Q: What does r²SCAN give for the (110) Ca3Ga2Si3O12 garnet surface (a half layer of Ga2O2 termination above O, 2 O, CaSi, 2 O, CaSi, 2 O, CaSi, 2 O, O, Ga2O2 and O, from the bulk band edges)?
A: The IP is 7.27 eV.